PBEsol predicts that the (1 1 0) tetragonal Ge2 Mo1 Si4 W2 surface (space group I4mm, tetragonal) (slab thickness = 4.6 Å) has an average DOS within approximately ±0.2 eV of the Fermi level of 0.761 states/eV per atom.